- KMg3CdP3 (space group Pmm2): DFT-PBEsol density 2.814 g/cm³, mean distance to the nearest neighbour 2.698 Å, lattice constant a 4.302 Å, lattice constant b 4.336 Å, lattice constant c 10.04 Å, mean distance from the K site to its 20 nearest neighbours 3.934 Å
- Ta3VMn4Co8 (space group Pm-3m), +1.5% biaxial strain in the (111) plane: rMS-RPBEl net moment 1.51 μB/atom
- NpAsTe (space group P4/nmm), +3% uniaxial strain along [001], other dimensions held: BEEF-vdW net moment 1.22 μB/atom
- intermetallic CoNiAl2 (space group P2_1/m): PET-OMat-S (machine-learned potential) shear modulus (Hill average) 65.67 GPa, Young's modulus (Hill average) 170.9 GPa, Poisson's ratio (Hill average) 0.301, longitudinal speed of sound in a polycrystal 6.340 km/s, transverse speed of sound in a polycrystal 3.380 km/s, elastic Debye temperature 485.8 K
- copper (Cu): DFT-HSE06 density of states within about 0.2 eV of the Fermi level 0.223 states/eV per atom, mean Fermi velocity 14.84 10⁵ m/s
- B2PAs (space group P3m1), -1.2% biaxial strain in the (0001) plane: DFT (LDA) computed band gap 0.80 eV
- Mn7CuO8 (space group P4/mmm): MACE-MPA-0 (machine-learned potential) (remark: not the ground state; without LO-TO splitting) top optical phonon 360 cm-1
- C16H11ClO (space group P1), +1.5% uniaxial strain along [010]: PET-OMat-S+D3(BJ) (machine-learned potential) energy relative to the unstrained cell 0.125 meV/atom, uniaxial stress, positive in tension 0.126 GPa
- V2W4C3N3 (space group P3m1): r2SCAN+rVV10 volume 9.8 Å³/atom
- Rb2CuAgHfTe4 (space group C222), at 4 GPa: DFT-HSE06 computed smallest direct gap 2.219 eV
- C40 chromium disilicide, -0.75% biaxial strain in the (0001) plane: WC energy relative to the unstrained cell 1.954 meV/atom, mean in-plane stress, positive in tension -3.421 GPa
- InGaP2 (indium gallium phosphide) (space group P3m1), +1.5% biaxial strain in the (0001) plane, other dimensions held: GFN1-xTB (tight binding) energy relative to the unstrained cell 5.327 meV/atom, mean in-plane stress, positive in tension 2.297 GPa
- Cu5PdNi2 (space group I4/mmm): DFT-HSE06 volume 12.0 Å³/atom
- PbBi2O6 (space group P-31m): DFT-PBEsol elastic constant C33 79.33 GPa, elastic constant C44 37.34 GPa, Poisson's ratio (Hill average) 0.314, longitudinal speed of sound in a polycrystal 3.971 km/s, transverse speed of sound in a polycrystal 2.069 km/s, elastic Debye temperature 273.9 K
- MnP-type PdSi (space group Pnma), +2.25% uniaxial strain along [010], other dimensions held: mTASK density of states within about 0.2 eV of the Fermi level 0.205 states/eV per atom
- WSeTe (space group C2/m), C2/m order with 65% unlike pairs: PET-OMAD-S+D3(BJ) (machine-learned potential) energy of formation -0.30 eV/atom
- KYO2 (potassium yttrium oxide) (space group P6_3/mmc): QSGW computed smallest direct gap 7.366 eV
- MgTi2TaO6 (magnesium titanium tantalum oxide) (space group R3): DFT-PBEsol energy of formation -2.79 eV/atom
- intermetallic CoIn8 (space group P-62m), +0.75% biaxial strain in the (0001) plane: DFT-r2SCAN lattice constant a 7.849 Å, lattice constant c 3.971 Å, density 7.660 g/cm³, mean distance to the nearest neighbour 2.814 Å, shortest distance from In to its first shell of neighbours 2.716 Å, longest distance from In to its first shell of neighbours 3.225 Å
- Mg2SnSiN4 (space group Ama2): DFT-HSE06 computed band gap 2.17 eV
- Pt6Pd5Si (platinum palladium silicide) (space group Cmmm): HISS density of states within about 0.4 eV of the Fermi level 0.727 states/eV per atom
- oxygen (O) (space group P4_12_12): DFT (LDA) largest spin moment on one atom 0.570 μB
- NaIn2Br3 (sodium indium bromide) (space group C2/m), C2 order with 50% unlike pairs: SCAN (remark: doubtful: it includes the strain energy of another functional's geometry) energy of formation -1.15 eV/atom
- intermetallic Y2ZrIr3 (space group P4/mmm), +2% biaxial strain in the (001) plane, other dimensions held: DFT (LDA) computed band gap 0.00 eV
- zirconium trisulphide (ZrS3) (space group Cmcm), at 3 GPa: optB86b-vdW volume 19.8 Å³/atom
- CH7Ga3O (space group P-1): DFT (LDA) (remark: doubtful) hole mass (harmonic mean over directions) 0.773 m_e
- ScNbO4 (space group P-4m2): WC hole mass (harmonic mean over directions) 1.296 m_e
- strontium zirconium trioxide (SrZrO3) (space group R3c): DD-RSH-CAM computed smallest direct gap 6.659 eV
- intermetallic PtCoNi6 (space group Pmm2): MACE-MPA-0 (machine-learned potential) volume 11.6 Å³/atom
- Zn2SnSiP4 (space group I-4): SCAN+rVV10 volume 20.4 Å³/atom
- Al2NP (space group R3m): r2SCAN+D3(BJ) reflectance at 589 nm 22.83 %, refractive index at 589 nm 2.828, extinction coefficient at 589 nm 0.081, refractive index at 193 nm 2.554, extinction coefficient at 193 nm 2.459
- Na2ZnSnS4 (sodium zinc tin sulfide) (space group I-42m): PET-MAD-S 1.6 (machine-learned potential) volume 24.8 Å³/atom